* MgZr₂N₃ (Pnma): PET-MAD-S 1.6 (machine-learned potential) volume 12 Å³/atom
* Mg₂CdS₂Se (Cmc2₁), (100) facet, d_slab = 12.3 Å: HISS electron affinity 3.2 eV
* Ta₅Mo₄ (I4/mmm), (110) facet, d_slab = 20.4 Å: DFT-LDA work function 4.5 eV
* GST124 (R3m), Co_Ge, sublattice concentration 1/4: HSE06 hybrid DFT (remark: doubtful: the moment doesn't fit the electron count, so bands are partly filled on this k-mesh) computed widest gap near the Fermi level 0.286 eV, computed gap between filled and empty levels 0.000 eV, net spin moment of the cell 2.5 μB, largest spin moment on one atom 1.804 μB
* W3VS7Te (P1), Sb substituting for W (next to 6 S), 1 in 6: r²SCAN+SOC density of states within about 0.4 eV of the Fermi level 0.242 states/eV per atom
* In₅AlP₅As (Cm), neutral Oᵢ, 36-atom cell, μ_i = μ_i(pure element): optB88-vdW (remark: doubtful: it includes the strain energy of another functional's geometry) formation energy -2.5 eV
* MgYAl4 (P-3m1), (10-10) surface, 9.5 Å film: GAM (remark: doubtful: it includes the strain energy of another functional's geometry) surface energy 1.5 J/m2
* Ca₃PtAl₃Sn₂ (P-62m), (10-10) facet, d_slab = 12.5 Å: HSE06 hybrid DFT density of states within about 0.2 eV of the Fermi level 0.367 states/eV per atom